Computed values

Within N12, a Bi substitutional on Se (site 1 of 3) in orthorhombic Ag3PSe4 [Pmn2_1, No. 31] (substitution level 1/16) (remark: doubtful: it includes the strain energy of another functional's geometry) is found to have a substitutional energy of 1.21 eV.
The (001) surface of NbNiGe [I4/mmm] (6.4 Å film) was studied in DFT (PBEsol), where its E_surf equals 2.26 J/m2.
tetragonal Sc2PdPt8Bi [I4/mmm, No. 139] (well-separated dopants) was studied in DFT (r2SCAN), where its density of electronic states g(E) within roughly 0.4 eV on either side of the Fermi level equals 0.492 states/eV per atom and its pair interaction energy (negative = attractive) equals -0.025 eV.
Within r2SCAN+rVV10+SOC, a Re substitutional on Cu (site 1 of 2) in kesterite-type CZTSe (substitution level 1/10) (remark: doubtful: it includes the strain energy of another functional's geometry) is found to have a substitutional energy of 3.58 eV.
tetragonal SrCaTi2N4 [P4mm, No. 99] was studied in PBEsol0, where its calculated largest energy gap near the Fermi level equals 2.567 eV and its calculated HOMO-LUMO gap equals 2.567 eV.
A (001)-cut slab of VCuAl (thickness t ≈ 8 Å) was studied in WC, where its work function φ equals 4.61 eV.
Within DFT (r2SCAN), a neutral Ga vacancy in GaN [P42/mnm] (32-atom cell, Ga-rich) is found to have an energy of formation of 7.34 eV.
Within HSE12s, the (001) facet of orthorhombic RbCu2I3 [Pnma, No. 62] (16.6 Å thick film) is found to have a CBM depth below vacuum of 2.52 eV.
A P substitutional on S (next to 3 Pt) in a sheet of VPt3S2Se6 (substitution level 1/6) was studied in DFT (r2SCAN), where its substitutional energy equals 0.96 eV.
monoclinic Cs4RhO4 [C2/m, No. 12] was studied in PBEsol+SOC (remark: doubtful), where its hole conductivity effective mass (directional harmonic mean) equals 2.554 m_e.
Within rVV10, a Ta substitutional on Mo (next to 5 S and 1 Se) in triclinic Mo2V2S7Se [P1, No. 1] (substitution level 1/4) is found to have a density of electronic states g(E) within roughly 0.4 eV on either side of the Fermi level of 0.608 states/eV per atom, a spin polarisation in the vicinity of the Fermi level of -1.87 %, a cell spin magnetic moment of 1.168 Bohr magnetons and a maximum local spin moment of 0.374 Bohr magnetons.
Within DFT-LDA, an O substitutional on C (next to 3 Hf and 3 Zr) in triclinic Hf2Zr2C3 [P-1, No. 2] (substitution level 1/12) (remark: doubtful: it includes the strain energy of another functional's geometry) is found to have a substitutional energy of -4.37 eV.